Computed values

rhombohedral FrKI2 (space group R-3m); DFT (PBEsol); lowest optical phonon frequency at Γ (imaginary shown as negative): 45.86 cm⁻¹; mean clamped-ion dielectric constant: 2.997; n∞ (orientational average): 1.731; birefringence Δn (ne − no): 0.017
ScAl3N4 (space group Pm); PET-MAD-S 1.6 (machine-learned potential); average volume per atom: 11 A^3/atom
rhombohedral nickel stannate (space group R3c); r2SCAN50 (remark: not the ground state); calculated energy band gap: 7.0 eV
monoclinic Mg2Rh (space group C2/c); DFT (PBEsol); E_f: -0.3 eV atom⁻¹